With r2SCAN, we obtain for NaScIn2F6 (#225) a crystallographic density D_x of 4.34 g/cm³ and an E_coh per atom of 4.52 eV atom⁻¹.